Calculations on monoclinic Li3BaGe2 (20-1) (space group C2/m) with r2SCAN yield a surface energy γ of 0.44 J/m².